DFT results

r2SCAN meta-GGA predicts that Sr3O2 (space group P-3m1) has a formation energy of -2.25 eV per atom.
r2SCAN meta-GGA predicts that Be3 Ca1 O4 (space group P6̄2c, No. 190) has a formation energy of -2.96 eV per atom.
r²SCAN+rVV10 gives Co3 Nb1 P2 (space group P2₁/m, No. 11) a formation energy of -0.65 eV per atom.
r2SCAN meta-GGA predicts that Fe2 S4 V1 (space group P3̄m1, No. 164) has a formation energy of -0.76 eV per atom.
r2SCAN meta-GGA gives B3 Pt1 Zr3 (space group C2/m, No. 12) a formation energy of -0.96 eV per atom.
r2SCAN meta-GGA gives Cu2WO6 (space group P42/mnm) (no spin) a formation energy of -1.22 eV per atom.
r2SCAN meta-GGA predicts that Al1 Nb1 Zr1 (space group P6₃/mmc, No. 194) has a formation energy of -0.35 eV per atom.
r2SCAN meta-GGA predicts that ordered Ba₀.₇₅Sr₀.₂₅CaSi (space group Pm, No. 6) has a formation energy of -0.53 eV per atom.
r2SCAN meta-GGA gives BaTh3ON4 (space group R3m) a formation energy of -2.02 eV per atom.
r²SCAN+rVV10 gives Co3 S5 Ti1 (space group P6̄m2, No. 187) a formation energy of -0.67 eV per atom.
r²SCAN+rVV10 predicts that Cu1 I6 O1 Ru2 (space group P2/m, No. 10) has a formation energy of -0.26 eV per atom.
r²SCAN+U predicts that TiGeO4 (space group Cmmm) has a formation energy of -2.60 eV per atom.
r²SCAN+rVV10 gives C25 F10 K2 N1 Ni1 P1 (space group P1, No. 1) a formation energy of -0.92 eV per atom.
r2SCAN meta-GGA gives In3 O6 Y1 (space group P2/c, No. 13) a formation energy of -2.33 eV per atom.
r²SCAN+rVV10 predicts that Fe1 Sc1 Se3 (space group Fmm2, No. 42) has a formation energy of -1.12 eV per atom.
HSE06 hybrid DFT predicts that Ag4WO5 (space group I4) has a formation energy of -0.89 eV per atom.